Simulation summary

At the TASK level, α-Bi (under biaxial strain of -2% in the (10-10) plane) shows a density of states within about 0.2 eV of the Fermi level of 0.039 states/eV per atom. According to r²SCAN, TiCr3C2N2 (space group C2/m) (using the HfCr3C2N2 cell parameters) has a density of states within about 0.2 eV of the Fermi level of 0.454 states/eV per atom. According to PBEsol, Ti3Mo4 (space group I4/mmm) (under biaxial strain of +0.8% in the (001) plane) has a density of states within about 0.2 eV of the Fermi level of 1.085 states/eV per atom, an energy relative to the unstrained cell of 2.094 meV/atom and a mean in-plane stress, positive in tension of 2.735 GPa. At the MS0 level, Al5N2PAs2 (space group R3m) shows a density of states within about 0.2 eV of the Fermi level of 0.035 states/eV per atom. At the AM05 level, Cu6Sn (space group R-3m) (under biaxial strain of +1.5% in the (10-10) plane) shows a density of states within about 0.2 eV of the Fermi level of 0.298 states/eV per atom. At the r²SCAN-L level, RePd6Au2 (space group C2/m) shows a density of states within about 0.2 eV of the Fermi level of 1.146 states/eV per atom. At the LDA level, MgMnSi (space group P4/nmm) (+2.4% [001] uniaxial strain, lateral dimensions fixed) shows a density of states within about 0.2 eV of the Fermi level of 0.492 states/eV per atom, a spin polarisation near the Fermi level of -18.41 % and a largest spin moment on one atom of 2.142 μB. At the r²SCAN level, CoRh4 (space group I4/m) (using the IrRh4 cell parameters) shows a density of states within about 0.2 eV of the Fermi level of 1.264 states/eV per atom, a spin polarisation near the Fermi level of -2.58 %, a shear modulus (Hill average) of 101.2 GPa, a Young's modulus (Hill average) of 258.3 GPa, an elastic constant C11 of 287.4 GPa and an elastic constant C12 of 99.68 GPa. According to PBEsol, Mn3CoGa4 (space group P4/mmm) has a density of states within about 0.2 eV of the Fermi level of 0.437 states/eV per atom, a spin polarisation near the Fermi level of -21.10 % and a largest spin moment on one atom of 2.379 μB. At the WC level, WMo2Ni2 (space group I4mm) (-2.4% [001] uniaxial strain, lateral dimensions fixed) shows a density of states within about 0.2 eV of the Fermi level of 0.337 states/eV per atom. According to optB88-vdW, K2Ag2CuPdS4 (space group Cm) (using the K2Na2CuPdS4 cell parameters) (remark: doubtful: a control may not isolate what it is meant to, or may not be quite as described) has a density of states within about 0.2 eV of the Fermi level of 0.227 states/eV per atom. According to WC, Sn3Te4 (space group C2/m) has a density of states within about 0.2 eV of the Fermi level of 0.545 states/eV per atom.